Computed values

Crystal, Space group, System, Theory, Remark, Result
amorphous ternary oxide containing gallium and zinc in a mole ratio of 1 to 1, -, "Ga atom (bonded to 4 O; 3.34 Å from the defect) at an O vacancy holding one H (charge -1; as H on metal; the missing O was bonded to 2 Ga and 1 Zn; nearest metals Zn at 1.7 Å, Ga at 1.7 Å, Ga at 2.1 Å, Zn at 3.4 Å and Ga at 3.5 Å)", HSE06 on r2SCAN geometries, such values missed their lab check; a learned potential made the glass; metals trap two of the electrons, C_Q(⁷¹Ga) 12.2 MHz
"hydrogen-terminated diamond(100) (2×1), a single H on every dimer atom, after 4.0 HCl per nm² have adsorbed", -, "removal of one surface atom as CH2(g), surface unit cell of 1.01 nm²", r2SCAN+rVV10, "not checked against measurements; a rebuilt layer, which a real surface needn't reach; an upper bound", "E_rem, lowest value among the sites found, any ligands sourced from the surface 5.95 eV"
HZO (HfZrO4), Pc, "complex of a N-for-O substitution and a N-for-O substitution, polar orthorhombic phase, Hf and Zr in alternate (001) planes, charge +1, spin 1/2, on the O site with 1 Hf and 2 Zr at a mean 2.11 Å and the O site with 1 Hf and 2 Zr at a mean 2.11 Å, about C1 symmetry, nucleus: N with 1 N at 1.36 Å, 1 Zr at 2.06 Å and 1 Hf at 2.16 Å, part of the defect and with the most spin", HSE06, -, integrated p spin density inside the atomic PAW sphere 0.356 electrons
cubic trinickel silicide (Ni3Si), Pm-3m, Mg-for-Ni substitution, RPBE on r2SCAN geometries, not checked against measurements, heat of solution of magnesium (references: bulk Mg and bulk Ni) 0.77 eV
the gas-phase dissociation Cu(acac)(thf)⁺ → Cu(acac) + THF⁺, -, "acac: acetylacetonato, thf: tetrahydrofuran", ωB97M-V//ωB97X-D3(BJ), not checked against measurements, D(0 K) 3.74 eV
In_5 cluster on the clean TaC(100) surface, -, without surface reaction, PBEsol, the same calculation in r2SCAN+rVV10 missed its lab check, heaped or upright minus flat-lying energy difference 0.27 eV
Ir(111) (clean surface), -, "surface Ir atom (bonded to 9 Ir, and to C of the adsorbate; 0.2 Å above the adsorbate-free surface's top heavy atom) beside the adsorbed product of the step W(CO)6 → W(CO)5* + CO*, adsorbate coverage of 0.98 per nm²", PBEsol ΔSCF on r2SCAN+rVV10 geometries, "its lab check passed, but had no case like this; the product may have lower forms", Ir 4f7/2 core-level binding energy relative to EF (calibrated against one experimental peak) 60.99 eV; binding energy offset of the iridium 4f7/2 photoemission peak from the substrate's own peak 0.18 eV
rutile tin dioxide, P4_2/mnm, "Rh-for-Sn substitution, global-minimum configuration found for each charge state", r2SCAN, not checked against measurements, "Ω_rel for q = +1 with EF at the valence-band maximum -5.4 Å^3; charge-state +1 relaxation volume, Fermi level pinned to the conduction band edge 3.2 Å^3"
wurtzite ZnO with 8.33% Cd on the cation sublattice, -, "(0001) film, biaxial strain ε = +1%, one quasi-random cation arrangement in a Zn44Cd4O48 cell", LDA, not checked against measurements, piezoelectrically stiffened longitudinal sound velocity along the c axis 6.14 km/s
dissociation of adsorbed Al(C2H5)3 into adsorbed Al(C2H5)2 and C2H5 on the Al/Co-terminated CoAl(110) surface bearing 4.4 Cl atoms per nm², -, 0.91 nm² surface supercell, rev-vdW-DF2, "this method missed its lab check on clean surfaces' barriers; the saddle has no imaginary mode on a rigid slab; the layer rearranges into a higher form than its reference, and a lower one may exist", saddle-point energy with respect to the gaseous reactant -0.77 eV
reaction NiCp2(g) + HCHO(g) → Ni(s) + 2 CpH(g) + CO(g), -, -, ωB97M(2) with measured sublimation enthalpies, the same calculation in ωB97M-V missed its lab check, enthalpy of reaction at 298 K 0.18 eV
Si2N2O, Cmc21, "B on Si's site next to O on N's site, in its lowest form at each charge", HSEsol, the pair may not be bound; not checked against measurements, "Ω_rel for q = -2 with EF at the valence-band maximum 1.8 Å^3; charge-state -2 relaxation volume, Fermi level pinned to the conduction band edge -17.1 Å^3; dΔE_f/dε for (001) in-plane biaxial strain (positive in tension), q = -2, εF = 0 at the VBM -160 meV/%; rate of change of formation energy with axial tensile strain, stress applied along [100] only, charge -2, electron chemical potential at the valence band maximum -55 meV/%"